Calculated properties

| compound | symmetry | method | surface energy [J/m2] |
|---|---|---|---|
| HoPt(101) slab | Cmcm | r²SCAN | 1.21 |
| YNi₃Si₂(11-3) slab | C2/m | r²SCAN | 1.72 |